r²SCAN run on NdZnSbO (P4/nmm) finished: K_0 = 70 GPa
HSE run on CuGeAsS (Pca2₁) finished: calculated energy band gap = 1.13 eV